{"compound": "CaYMgNbO6", "space_group": "P21", "method": "r2SCAN", "formation energy [eV/atom]": -3.3}